When C13H23BrO in P21, monoclinic is calculated with r2SCAN+rVV10 shifted to the HSE06 gap, the n(0) is 1.64, the ion-clamped dielectric constant is 2.68, the optical constant n at 589 nm is 1.65, the long-wavelength Δn is 0.060, the birefringence Δn at 589 nm is 0.065 and the Abbe value is 59.
When NaInGe2O6 pyroxene is calculated with r2SCAN shifted to the HSE06 gap, the n(0) is 1.76, the ion-clamped dielectric constant is 3.09, the optical constant n at 589 nm is 1.78, the long-wavelength Δn is 0.015, the birefringence Δn at 589 nm is 0.015 and the Abbe value is 42.
We ran r2SCAN+rVV10 shifted to the HSE06 gap on C12H14AgN3O3S in Pc and found that its n(0) is 1.82, its ion-clamped dielectric constant is 3.30, its optical constant n at 589 nm is 1.88, its long-wavelength Δn is 0.340, its birefringence Δn at 589 nm is 0.386 and its Abbe value is 11.
We ran r2SCAN+rVV10 shifted to the HSE06 gap on C6H4Cl2N2NiO in P2/c, monoclinic and found that its n(0) is 1.94, its ion-clamped dielectric constant is 3.77, its optical constant n at 589 nm is 2.03, its long-wavelength Δn is 0.400, its birefringence Δn at 589 nm is 0.465 and its photon energy at which the direct absorption coefficient reaches 1 μm⁻¹ is 2.85 eV.
We ran r2SCAN+U shifted to the HSE06 gap on KNa2CeI6 in R3, rhombohedral and found that its n(0) is 1.74, its ion-clamped dielectric constant is 3.02, its optical constant n at 589 nm is 1.77, its long-wavelength Δn is 0.001, its birefringence Δn at 589 nm is 0.002 and its Abbe value is 34.
When C36H30Cl4O2P2Ti in P-1, triclinic is calculated with r2SCAN+rVV10 shifted to the HSE06 gap, the n(0) is 1.81, the ion-clamped dielectric constant is 3.28, the optical constant n at 589 nm is 1.87, the long-wavelength Δn is 0.092, the birefringence Δn at 589 nm is 0.110 and the Abbe value is 19.
When ZnZr(SO4)3 in R3c, rhombohedral is calculated with r2SCAN shifted to the HSE06 gap, the n(0) is 1.62, the ion-clamped dielectric constant is 2.61, the optical constant n at 589 nm is 1.63, the long-wavelength Δn is 0.007, the birefringence Δn at 589 nm is 0.008 and the Abbe value is 49.
We ran r2SCAN shifted to the HSE06 gap on Na2C3O2 in C2/c, monoclinic and found that its n(0) is 1.67, its ion-clamped dielectric constant is 2.78, its optical constant n at 589 nm is 1.70, its long-wavelength Δn is 0.381, its birefringence Δn at 589 nm is 0.418 and its Abbe value is 29.
When K4SnSiSe6 in P1 is calculated with r2SCAN+rVV10 shifted to the HSE06 gap, the n(0) is 2.11, the ion-clamped dielectric constant is 4.44, the optical constant n at 589 nm is 2.23, the long-wavelength Δn is 0.130, the birefringence Δn at 589 nm is 0.152 and the Abbe value is 11.
We ran r2SCAN+rVV10 shifted to the HSE06 gap on FrFeS2 in C2/c, monoclinic and found that its n(0) is 2.18, its ion-clamped dielectric constant is 4.75, its optical constant n at 589 nm is 2.35, its long-wavelength Δn is 0.279, its birefringence Δn at 589 nm is 0.380 and its Abbe value is 6.9.
We ran r2SCAN shifted to the HSE06 gap on LiVMoO6 in Cm, monoclinic and found that its n(0) is 2.18, its ion-clamped dielectric constant is 4.76, its optical constant n at 589 nm is 2.26, its long-wavelength Δn is 0.244, its birefringence Δn at 589 nm is 0.266 and its Abbe value is 21.
We ran r2SCAN+rVV10 shifted to the HSE06 gap on Sr2B2S5 in P1, triclinic and found that its n(0) is 2.04, its ion-clamped dielectric constant is 4.16, its optical constant n at 589 nm is 2.12, its long-wavelength Δn is 0.270, its birefringence Δn at 589 nm is 0.317 and its Abbe value is 18.